Computed values

cubic tantalum mononitride (Pm3̄m) (in the WN lattice) was studied in mBEEF, where its DOS within ~0.2 eV of EF equals 0.651 states/eV per atom.

Within r²SCAN, orthorhombic Y₅SbBi₄ (Immm) is found to have a DOS within ~0.2 eV of EF of 0.112 states/eV per atom.

Zr2RuSi2 (Immm) (+1% uniaxial strain along [001], other dimensions held) was studied in r2SCAN+SOC, where its DOS within ~0.2 eV of EF equals 0.519 states/eV per atom, its strain energy per atom equals 1.668 meV/atom and its uniaxial stress σ (positive in tension) equals 3.146 GPa.

cubic SrMg₄Sc intermetallic (F4̄3m) (uniaxial [110] strain of +2.4%) was studied in GGA-PBEsol, where its DOS within ~0.2 eV of EF equals 0.889 states/eV per atom, its strain energy per atom equals 2.689 meV/atom and its uniaxial stress σ (positive in tension) equals 1.249 GPa.

Within MS-B86bl, trigonal HfSnS₂Te₂ (P3m1) (uniaxial [112̄0] strain of +2%) is found to have a DOS within ~0.2 eV of EF of 0.195 states/eV per atom.

tetragonal CaPdNiP₂ (calcium palladium nickel phosphide) (I4̄m2) was studied in r²SCAN, where its DOS within ~0.2 eV of EF equals 0.413 states/eV per atom.

Within WC, CuInSn (P42/mmc) is found to have a DOS within ~0.2 eV of EF of 0.337 states/eV per atom.

orthorhombic Hf₃TaN₄ (hafnium tantalum nitride) (Pmm2) ([100] axis strained by +2.25%, remaining dimensions unchanged) was studied in r2SCAN+D3(BJ)-ATM, where its DOS within ~0.2 eV of EF equals 0.307 states/eV per atom, its strain energy per atom equals 10.03 meV/atom and its uniaxial stress σ (positive in tension) equals 12.27 GPa.